DFT results

Q: What does DD-PBE0 on HSE06 geometries give for Ga_{Ti} in rutile titania [P42/mnm, No. 136] (charge +1, spin 1, about Cs symmetry, nucleus: Ti with 6 O at 1.84 to 2.13 Å, 2.13 Å from the atom with the most spin, mean of 2 alike)?
A: The ⁴⁷Ti isotropic hyperfine coupling constant is 1.30 MHz, the dipolar hyperfine constant T for ⁴⁷Ti (A∥ = a_iso + 2T) is -0.09 MHz, the ⁴⁷Ti QCC is -14.1 MHz and the atomic spin population (Voronoi partitioning) is -0.022 electrons.